Computed values

According to r2SCAN, ZnIn2SnP4 [I-42m] has a G of 38 GPa and a Young modulus of 97 GPa.
At the r²SCAN+rVV10 level, HgGeTe [Pnma] shows a magnetic moment per atom of 0.00 Bohr magnetons per atom.